Zr11Ni4Au9 (space group Cmmm) / r2SCAN meta-GGA / computed E_gap 0.00 eV
mercury cadmium sulfide HgCd₂S₃ (space group Cmc2₁) / HSE06 hybrid DFT / computed E_gap 1.61 eV